We ran r2SCAN on a neutral Se vacancy in RbCuPdSe5 (space group P21/m) (Se-rich) and found that its formation energy is 0.35 eV.

We ran r2SCAN on a (100) slab of orthorhombic CaPtZn (space group Pnma, #62) and found that its surface energy is 1.04 J/m2.

We ran r2SCAN on monoclinic Ag2O4SiZn (space group Pc, #7) and found that its formation energy is -1.60 eV/atom.

We ran HSE06 on orthorhombic AsN3Zn2 (space group Cmc2_1, #36) and found that its formation energy is -0.02 eV/atom.

When monoclinic Ag8NiS8Sn3Te4 (space group Cm, #8) is calculated with r2SCAN+rVV10, the density is 5.52 g/cm³, the energy above competing phases is 123 meV/atom, the cohesive energy is 3.32 eV/atom and the states at Fermi level is 0.28 per eV per atom.

We ran r2SCAN on monoclinic IrNaO6Sr2 (space group P2_1/c, #14) and found that its theoretical band gap is 0.14 eV.

We ran r2SCAN on the Cl_i defect in rhombohedral C4NbZr3 (space group R-3m, #166) (remark: with one C atom pushed out of its site, with the framework broken) and found that its binding energy of one added Cl atom is -3.30 eV.

We ran G₀W₀@r2SCAN on SrV2O5 (space group Pmmn) (start: r²SCAN) and found that its band gap by G0W0 from r2SCAN is 2.55 eV, its least direct gap within one spin by G0W0 from r2SCAN is 2.60 eV, its splitting of the conduction edge between the spins by G0W0 from r2SCAN is 0.00 eV and its splitting of the valence edge between the spins by G0W0 from r2SCAN is 0.00 eV.

When MgFe2PdO6 (space group R3) is calculated with r2SCAN+U, the volume is 10.3 Å³/atom.

When monoclinic Al2CaO4 (space group P2_1/m, #11) is calculated with r2SCAN with spin-orbit coupling, ΔSCF scaled to measurement, the energy of Bi³⁺'s A band in absorption is 4.10 eV and the energy of Bi³⁺'s emission is 3.32 eV.

When Hf at infinite dilution in rhombohedral Fe7V6 (space group R-3m, #166) is calculated with r2SCAN, the heat of solution of Hf is -0.73 eV, the heat of solution of Hf at saturation is -0.28 eV and the change of volume by one atom of Hf is 7.2 Å³.

We ran r2SCAN+rVV10 on hexagonal Ga3Y5 (space group P6_3/mcm, #193) and found that its density is 5.17 g/cm³, its energy above competing phases is 34 meV/atom, its cohesive energy is 4.44 eV/atom and its states at Fermi level is 0.90 per eV per atom.

We ran RPBE on a (110) slab of tetragonal Al2Co3Fe (space group P4/mmm, #123) and found that its adsorption energy of N by RPBE is -0.50 eV.

We ran r2SCAN-L on orthorhombic CaO4Sc2 (space group Pnma, #62) (element: O) and found that its mean shielding of ¹⁷O is -132 ppm and its spread of ¹⁷O's shielding between its sites is 47 ppm.

We ran r2SCAN on a (0001) slab of rhombohedral FeIr3Sm2 (space group R-3m, #166) and found that its work function is 2.66 eV.

When ZrSnO4 (space group Cmmm) is calculated with G0W0 with spin-orbit coupling, the theoretical band gap is 4.37 eV.